Within HISS, the N–N complex (N_C–N_i) in 4H-SiC (at the k site of the C sublattice, magnetization 1 μB (charge state +1) and 0 μB (charge state 0), metastable geometry in charge state 0) (remark: it has rearranged away from the named sites; other motions may carry the capture; the carrier changes its orbital on the way; such barriers missed their lab check, and real ones can be far lower) is found to have an electron capture barrier from Marcus theory (initial charge state +1) of 0.05 eV.
Substitutional Te on the O site in c-In2O3 (spin-polarized, total moment 1 μB at charge state +1 and 0 μB at charge state 0) was studied in r²SCAN (remark: one charge is never the lowest (negative U); the host also self-traps holes; from an extrapolated curve; such barriers missed their lab check, and real ones can be far lower), where its non-radiative hole-capture barrier by Marcus theory, starting from charge state 0 equals 0.13 eV.
Within DD-r²SCAN, the S–vacancy complex (S_O–V_Ga) in monoclinic Ga2O3 (4 O around the Ga site (mean 1.84 Å) and 3 Ga around the O site (mean 1.87 Å), M = 0 μ_B for charge +3, 1 μ_B for charge +2) (remark: it has rearranged away from the named sites; the same atoms are lower as another defect; one charge is never the lowest (negative U); one vibration describes it poorly; the host also self-traps holes; from an extrapolated curve; such barriers missed their lab check, and real ones can be far lower) is found to have a non-radiative hole-capture barrier by Marcus theory, starting from charge state +2 of 0.85 eV.
Within r²SCAN, N on O's site in HfZrO4 in Pc (on the O site with 2 Hf + 2 Zr neighbours at a mean 2.19 Å, net spin 0 μB at charge +7 and 1 μB at charge +6, in a metastable form at charge +6) (remark: it has rearranged away from the named sites; one charge is never the lowest (negative U); an unsure charge correction; a lower structure may be missing; the host also self-traps holes; from an extrapolated curve; such barriers missed their lab check, and real ones can be far lower) is found to have a non-radiative hole-capture barrier by Marcus theory, starting from charge state +6 of 1.01 eV.